With PET-MAD-S 1.6 (machine-learned potential), we obtain for Ti3RuCN3 in R3m a min. optical phonon freq. at Γ (imag. as negative) of 76.03 cm-1.
With r2SCAN, we obtain for MgO in P3m1 (on the lattice of ZnO) a min. optical phonon freq. at Γ (imag. as negative) of 84.73 cm-1.
With r2SCAN, we obtain for Bi4O7 in P-1 (+2% biaxial strain in the (001) plane, other dimensions held) a min. optical phonon freq. at Γ (imag. as negative) of 37.07 cm-1, a mean high-frequency relative permittivity of 5.994 and an orientationally averaged refractive index in the long-wavelength limit of 2.448.
With LDA, we obtain for wurtzite CdTe in P6_3mc a min. optical phonon freq. at Γ (imag. as negative) of 27.29 cm-1.